DFT results

formula; space group; functional; result; expt.
cubic LiHfIrGe; F4̄3m, No. 216; PET-MAD-S 1.6 (machine-learned potential); "longitudinal speed of sound in a polycrystal 4.321 km/s; transverse speed of sound in a polycrystal 2.132 km/s; elastic Debye temperature 287.5 K"; -
hexagonal CrGe₂; P6₂22, No. 180; HSE06; volume 13.4 Å³/atom; -
wurtzite beryllium monoxide; -; PBEsol; bulk modulus 217 GPa; bulk modulus = 212 GPa (bromellite, wurtzite, assuming K' = 4)
BeGaB; F-43m; vdW-DF2; "density of states within about 0.2 eV of the Fermi level 0.064 states/eV per atom; shear modulus (Hill average) 60.96 GPa; Young's modulus (Hill average) 156.8 GPa; elastic constant C11 267.7 GPa; elastic constant C12 49.30 GPa; elastic constant C44 40.40 GPa"; -